DFT results

Within DFT-PBEsol, Al5P2As3 (R3m, No. 160) is found to have an enthalpy of formation of -0.48 eV/atom. Within PBE+D3(BJ), ringwoodite (dimagnesium silicate) is found to have an enthalpy of formation of -2.89 eV/atom. In the lab, it shows a formation enthalpy of -3.1585 eV/atom (γ (spinel), 298 K, assessed from calorimetry and phase equilibria). Within PET-OMat-S (machine-learned potential), AgMo4 (Fmmm, No. 69) is found to have an enthalpy of formation of 0.19 eV/atom. SnSiGe2 (R3m, No. 160) was studied in DFT-PBEsol, where its enthalpy of formation equals 0.08 eV/atom. Within PBE+D3, Li12Hg3Ag (Pm-3m, No. 221) (remark: doubtful: it includes the strain energy of another functional's geometry) is found to have an enthalpy of formation of -0.27 eV/atom. Within DFT-PBEsol, NiCaGeH (P4/nmm, No. 129) is found to have an enthalpy of formation of -0.57 eV/atom. SnGeO4 (P-42_1m, No. 113) was studied in DFT-PBEsol, where its enthalpy of formation equals -1.73 eV/atom. Within RPBE+D3, Al2GaInO6 (R3, No. 146) is found to have an enthalpy of formation of -2.22 eV/atom. TiIn2MgN4 (P-6m2, No. 187) was studied in rSCAN (remark: doubtful: it includes the strain energy of another functional's geometry), where its enthalpy of formation equals -0.56 eV/atom. Within DFT-PBEsol, Pd2TeSe3 (P21) is found to have an enthalpy of formation of -0.30 eV/atom. ZrHfSi2 (P2_1/m, No. 11) was studied in DFT-r2SCAN (remark: doubtful: it includes the strain energy of another functional's geometry), where its enthalpy of formation equals -0.92 eV/atom. Within DFT-r2SCAN, SnTiHf2Y4O14 (C2/m, No. 12) is found to have an enthalpy of formation of -3.62 eV/atom. Within SevenNet-l3i5 (machine-learned potential), a nanosheet of TaNbO4 (Cm, No. 8) (1 layer) (remark: doubtful: it includes the strain energy of another functional's geometry) is found to have an enthalpy of formation of -2.26 eV/atom. Within DFT-PBE, NiRuSi4 (P4/mmm, No. 123) (remark: doubtful: it includes the strain energy of another functional's geometry) is found to have an enthalpy of formation of -0.32 eV/atom. Within PBE+D3(BJ), MgZn3S4 (Pmn21) (remark: doubtful: it includes the strain energy of another functional's geometry) is found to have an enthalpy of formation of -1.02 eV/atom. Within PET-OMat-S (machine-learned potential), NbTl6AsSe8 (P-43m, No. 215) is found to have an enthalpy of formation of -0.42 eV/atom. Within DFT-r2SCAN, a nanosheet of WNbTe2S2 (remark: doubtful: it includes the strain energy of another functional's geometry) is found to have an enthalpy of formation of -0.65 eV/atom. LiAsSe2 (C2/m, No. 12) was studied in PET-MAD-S 1.6 (machine-learned potential), where its enthalpy of formation equals -0.63 eV/atom. A sheet of ε-GaTe (P-6m2) (1 layer) was studied in PBE+D3(BJ), where its enthalpy of formation equals -0.24 eV/atom. Within DFT-PBEsol, TaPO5 (C2/c) is found to have an enthalpy of formation of -2.67 eV/atom. Sn2ZrHfO8 (P222, No. 16) was studied in DFT-PBE, where its enthalpy of formation equals -2.48 eV/atom. Within DFT (LDA), TaSbO4F2 (I-42m, No. 121) (remark: doubtful: it includes the strain energy of another functional's geometry) is found to have an enthalpy of formation of -2.48 eV/atom. In2AlGa3N6 (P31m, No. 157) was studied in RPBE (remark: doubtful: it includes the strain energy of another functional's geometry), where its enthalpy of formation equals -0.19 eV/atom. Within DFT-r2SCAN, SnSi3CGe3 (Pm) is found to have an enthalpy of formation of 0.33 eV/atom.